{"compound": "Cd₂AsCl", "space_group": "P3m1, trigonal", "system": "(112̄0) face, 9.0-Å-thick slab", "method": "RPBE", "calculated band gap E_g [eV]": 0.86}
{"compound": "Zr₅HfCN₅", "space_group": "P3m1, trigonal", "system": "oxygen incorporated on the nitrogen sublattice (site 1 of 5), substitution level 1/15", "method": "MACE-MPA-0 (machine-learned potential)", "substitution energy E_sub [eV]": -1.62}
{"compound": "NiAs-type MoN", "system": "(101̄0) face, 5.0-Å-thick slab", "method": "GGA-PBEsol", "E_surf [J m-2]": 1.12}
{"compound": "In₅As₃Sb₂", "space_group": "I4̄m2, tetragonal", "system": "(100) face, 6.7-Å-thick slab", "method": "PET-OMAD-S (machine-learned potential)", "E_surf [J m-2]": 0.49}
{"compound": "BiInO₃", "space_group": "Pnma, orthorhombic", "system": "(100) face, 6.1-Å-thick slab", "method": "GGA-PBE", "E_surf [J m-2]": 0.56}
{"compound": "ZrSnTe", "space_group": "P4/nmm", "system": "neutral Zr interstitial, 24-atom cell", "method": "LAK", "average DOS within approximately ±0.4 eV of the Fermi level [states/eV per atom]": 0.448}
{"compound": "Sc₃Ga₂N₅", "space_group": "I4/mmm, tetragonal", "system": "(110) face, 6.6-Å-thick slab", "method": "LDA", "calculated lowest direct bandgap [eV]": 0.772}
{"compound": "K₃AuSi₄", "space_group": "Pmmn, orthorhombic", "method": "WC", "remark": "doubtful: it includes the strain energy of another functional's geometry", "formation energy [eV/atom]": -0.15}
{"compound": "AuCuSb₂", "space_group": "P3̄m1, trigonal", "method": "GGA-PBE", "remark": "without LO-TO splitting", "top zone-centre optical mode [1/cm]": 193}
{"compound": "ZrOSe", "space_group": "P213", "system": "(001) surface, 5.8 Å film", "method": "HSE03", "calculated band gap E_g [eV]": 2.52}
{"compound": "InGaAl2P3As", "space_group": "Cm", "method": "GW (G₀W₀@PBE)", "calculated band gap E_g [eV]": 1.78}
{"compound": "In2GaAs2Sb", "space_group": "P3m1", "system": "Mg substituting for Ga, 1 in 4", "method": "LDA", "average DOS within approximately ±0.4 eV of the Fermi level [states/eV per atom]": 0.129}
{"compound": "Ca2SnGe", "system": "(010) film, about 9 Å thick (on the ordered crystal's own axes), with Ba for the outermost Ca", "method": "optB88-vdW", "average DOS within approximately ±0.2 eV of the Fermi level [states/eV per atom]": 0.642}
{"compound": "SnGeS₄", "space_group": "P2/m, monoclinic", "system": "2D form, 1-layer", "method": "PBE+D3(BJ)", "remark": "doubtful", "average electron effective mass [m₀]": 0.42}
{"compound": "NiGe", "system": "(100)-cut slab, roughly 8 Å in thickness, outermost Ge sites occupied by Al", "method": "GGA-PBEsol", "mean nearest-neighbor separation [angstrom]": 2.337, "thickness excluding van der Waals radii [angstrom]": 6.835, "first-neighbor distance from a substitutional site to the film's host atoms [angstrom]": 2.354}
{"compound": "MgZnO₂", "space_group": "P3m1, trigonal", "method": "GGA-PBE", "lattice parameter a [angstrom]": 3.298, "c lattice constant [angstrom]": 5.204, "calculated density [g cm⁻³]": 4.122, "mean nearest-neighbor separation [angstrom]": 1.995, "mean separation ⟨d⟩ between magnesium and its 4 closest neighbors [angstrom]": 1.990}